- TaZrSi (P4/nmm): PET-MAD-S 1.6 (machine-learned potential) volume per atom 18 Å³ per atom
- TiSnS2Se2 (Imm2), In substituting for Ti, 1 in 6: r²SCAN substitutional energy 2.8 eV
- La2Bi2O4TeSe (Pm): HSE06 ΔH_mix relative to LaBiO2Se (P21/m) and LaBiO2Te (P21/m) 11.76 meV per atom
- MgPd14In (P4/mmm), neutral B interstitial, 32-atom cell: r²SCAN maximum host-atom displacement 0.191 Å
- CaPtAl (P4/nmm), (100) surface, 10.5 Å film: PBEsol WF 3.6 eV
- Ga4In4S3Se5 (P3m1), neutral Ga monovacancy (VGa) (next to 1 In and 3 S), 48-atom cell: HSE06+D3(BJ) (remark: doubtful) total spin moment per cell 0.500 Bohr magnetons, maximum site-projected spin moment 0.041 Bohr magnetons
- Ga2In2SeTe3 (P3m1), neutral antisite In on the Ga sublattice (InGa) (next to 1 In and 3 Se), 32-atom cell, from the pure elements: PET-OMat-S+D3(BJ) (machine-learned potential) formation energy E_f -0.2 eV
- hafnium(IV) oxide (100) surface (C2/m), 7.7 Å film: HSE06 theoretical lowest direct bandgap 5.539 eV [observed: bulk HfO2 (phase not stated): smallest direct gap = 5.9 eV]
- SnTiS4 (Imma): PBEsol volume per atom 21 Å³ per atom
- Sn2Ta (0001) surface (P6_222), 7.4 Å film: optPBE-vdW density of states within about 0.2 eV of the Fermi energy 1.141 states/eV per atom
- PdNiSi (P-62m): OFR2 density of states within about 0.4 eV of the Fermi energy 0.330 states/eV per atom
- Al5Ir4Nb (110) surface (P4/mmm), 8.4 Å film: r2SCAN+SOC density of states within about 0.2 eV of the Fermi energy 0.406 states/eV per atom
- Ta5C2N3 (Cm): rev-vdW-DF2 density of states within about 0.4 eV of the Fermi energy 0.460 states/eV per atom
- AlCu2Ti3 (P4/mmm), neutral antisite Ti on the Al sublattice (TiAl), 24-atom cell: TM density of states within about 0.4 eV of the Fermi energy 1.143 states/eV per atom
- SrCaN4 (C2), Lu substituting for Sr, 1 in 4: PET-OMat-S (machine-learned potential) substitutional energy -0.4 eV
- Si2GeSn (100) surface (Ama2), 8.0 Å film, hydrogen-capped: r²SCAN z_max − z_min of the non-H nuclei in the slab 6.740 Å, d_min (non-H atoms only) 2.384 Å